Calculated properties

r2SCAN meta-GGA gives the vacancy-N pair (V_W–N_S) in 2H-WS₂ (2H, expt. lattice constants, q = 0, Cs defect symmetry) a bond length N-S (at the defect) of 1.814 Å and a net spin moment of 1 μB.